the tetragonal NbFeNi2(100) surface [I4/mmm] (9.0 Å film) was studied in r²SCAN, where its electronic DOS in a window of about ±0.2 eV centered on the Fermi energy equals 0.811 states/eV per atom, its spin polarization around the Fermi energy equals -21.48 % and its maximum atom-resolved spin moment equals 3.064 Bohr magnetons.

The (10-11) surface of TaW2Mo2 [R-3m] (11.2 Å film) was studied in r²SCAN, where its electronic DOS in a window of about ±0.2 eV centered on the Fermi energy equals 0.709 states/eV per atom.

Within r2SCAN+SOC, monoclinic Mg2GaGe [P21/m] is found to have an electronic DOS in a window of about ±0.2 eV centered on the Fermi energy of 0.191 states/eV per atom.

tetragonal RhCo [P4/mmm] was studied in LDA, where its electronic DOS in a window of about ±0.2 eV centered on the Fermi energy equals 1.790 states/eV per atom, its Fermi velocity averaged over the Fermi surface equals 3.247 10⁵ m/s, its spin polarization around the Fermi energy equals -2.96 % and its maximum atom-resolved spin moment equals 1.250 Bohr magnetons.

the monoclinic Rh3Ni2CuAl6(001) surface [C2/m] (6.2 Å film) was studied in HSE (remark: doubtful), where its electronic DOS in a window of about ±0.2 eV centered on the Fermi energy equals 0.350 states/eV per atom.

the tetragonal tantalum diboride(100) surface [I41/amd] (7.9 Å film) was studied in r2SCAN+rVV10, where its electronic DOS in a window of about ±0.2 eV centered on the Fermi energy equals 0.242 states/eV per atom.

Within HISS, hexagonal Ba2SrAu6 [P6/mmm] is found to have an electronic DOS in a window of about ±0.2 eV centered on the Fermi energy of 0.270 states/eV per atom.

An isolated sheet of monoclinic Zr3TaSe7Te [Cm] (2 layers) was studied in r2SCAN+rVV10, where its electronic DOS in a window of about ±0.2 eV centered on the Fermi energy equals 0.323 states/eV per atom.

The (100) surface of YCu2Zn [Pnma] (10.2 Å film) was studied in GGA-PBEsol, where its electronic DOS in a window of about ±0.2 eV centered on the Fermi energy equals 0.458 states/eV per atom.

the hexagonal Ir3Co(11-20) surface [P-6m2] (4.0 Å film) was studied in optB88-vdW, where its electronic DOS in a window of about ±0.2 eV centered on the Fermi energy equals 1.932 states/eV per atom, its spin polarization around the Fermi energy equals -12.55 % and its maximum atom-resolved spin moment equals 1.755 Bohr magnetons.

Within MGGAC, cubic Pd2Ni6N [Fm-3m] is found to have an electronic DOS in a window of about ±0.2 eV centered on the Fermi energy of 1.251 states/eV per atom.

the tetragonal Co2Ni(100) surface [I4/mmm] (6.1 Å film) was studied in MS1, where its electronic DOS in a window of about ±0.2 eV centered on the Fermi energy equals 0.682 states/eV per atom, its spin polarization around the Fermi energy equals -58.94 % and its maximum atom-resolved spin moment equals 2.045 Bohr magnetons.

The (001) surface of YNiGeSi [Cmcm] (4.0 Å film) was studied in GGA-PBEsol, where its electronic DOS in a window of about ±0.2 eV centered on the Fermi energy equals 0.959 states/eV per atom.

Within r²SCAN, the orthorhombic BaHg2(110) surface [Imma] (6.5 Å film) is found to have an electronic DOS in a window of about ±0.2 eV centered on the Fermi energy of 0.868 states/eV per atom.

The (110) surface of TaWSi4 [P4/mmm] (4.6 Å film) was studied in GGA-PBEsol, where its electronic DOS in a window of about ±0.2 eV centered on the Fermi energy equals 0.679 states/eV per atom.

As measured, MnNi3 (phase not stated) has an ordered moment of 3.2 μB (for Mn, ordered alloy, approximate, neutron diffraction and magnetization). Within GGA-PBEsol, MnNi3 [P63/mmc] is found to have an electronic DOS in a window of about ±0.2 eV centered on the Fermi energy of 1.311 states/eV per atom, a spin polarization around the Fermi energy of 9.15 % and a maximum atom-resolved spin moment of 2.918 Bohr magnetons.

The (100) surface of V7Ru [I4/mmm] (4.2 Å film) was studied in HSE, where its electronic DOS in a window of about ±0.2 eV centered on the Fermi energy equals 1.165 states/eV per atom.

The (010) surface of W7Ag [Cmmm] (8.9 Å film) was studied in r2SCAN+rVV10+SOC, where its electronic DOS in a window of about ±0.2 eV centered on the Fermi energy equals 0.692 states/eV per atom.

Within r²SCAN, CoNiSi2 [Pmc21] is found to have an electronic DOS in a window of about ±0.2 eV centered on the Fermi energy of 0.311 states/eV per atom.

Within TASK, an isolated sheet of monoclinic Hf3VSe6Te2 [Pm] (2 layers) is found to have an electronic DOS in a window of about ±0.2 eV centered on the Fermi energy of 0.405 states/eV per atom, a spin polarization around the Fermi energy of 70.21 % and a maximum atom-resolved spin moment of 1.957 Bohr magnetons.

orthorhombic Sr2Ni3 [Immm] was studied in HSE, where its electronic DOS in a window of about ±0.2 eV centered on the Fermi energy equals 0.451 states/eV per atom.

the monoclinic Pt4CuSn(100) surface [C2/m] (6.6 Å film) was studied in r2SCAN+D3(BJ), where its electronic DOS in a window of about ±0.2 eV centered on the Fermi energy equals 0.686 states/eV per atom.

Within HSE, the rhombohedral MgSc2Au4In(11-20) surface [R-3m] (11.7 Å film) is found to have an electronic DOS in a window of about ±0.2 eV centered on the Fermi energy of 0.412 states/eV per atom.

the orthorhombic SnGe3(010) surface [Imm2] (13.7 Å film, hydrogen-capped) was studied in r²SCAN, where its electronic DOS in a window of about ±0.2 eV centered on the Fermi energy equals 0.022 states/eV per atom and its surface formation energy with respect to the bulk and H2 molecules equals 0.296 J m-2.